Computed values

| formula | symmetry | system | functional | remark | net spin magnetic moment per cell [μB] | highest spin moment of any atom [μB] |
|---|---|---|---|---|---|---|
| USbTe | P4/nmm | Br substituting for Te, 1 in 8 | HSE06 hybrid DFT | - | 23.64 | 2.701 |
| C40 chromium disilicide | P6222 | substitutional Co on the Si site, 1 out of 18 | r2SCAN meta-GGA | - | 5 | 1.409 |
| Al2B4N5P | P1 | substitutional S on the N site (site 2 of 3), 1 out of 15 | MVS | - | 0.995 | 0.240 |
| FeSi-type ruthenium monosilicide | P213 | substitutional Pt on the Ru site, 1 out of 16 | mBEEF | doubtful: the moment doesn't fit the electron count, so bands are partly filled on this k-mesh | 0.961 | 0.122 |
| BiSbOS2 | P4/nmm | substitutional P on the S site (1-fold site), doped with 25% phosphorus | DFT-LDA | doubtful | 0.002 | 0.001 |
| SnCuLa3S7 | P63 | substitutional As on the S site (site 3 of 3), 1 out of 28 | r2SCAN meta-GGA | - | 1 | 0.269 |
| Sr2Mn2O5 | Pbam | Pb substituting for Mn, 1 in 8 | r2SCAN meta-GGA | not the ground state | 27 | 3.344 |
| Nb2Ag5ZnS8 | C222 | two solute atoms far from each other | DFT-LDA | doubtful: a missing or small moment may come from starting with too little spin, or none | 0.000 | 0.000 |